DFT results

r2SCAN predicts that the (1 0 0) Ir₄Ni surface [I4/m, No. 87] (8.9 Å thick) has a vacuum work function of 5.02 eV.

PBEsol predicts that the (001) surface of VGa2Al8 [P-1] (20.8 Å film) has a vacuum work function of 4.34 eV.

r2SCAN predicts that the (010) surface of Y2Ni2Sn [Immm] (5.6 Å film) has a vacuum work function of 3.71 eV.

rVV10 predicts that a 2D sheet of MoVTe₄ [Cm, No. 8] (3 monolayers) (remark: doubtful) has a vacuum work function of 4.93 eV.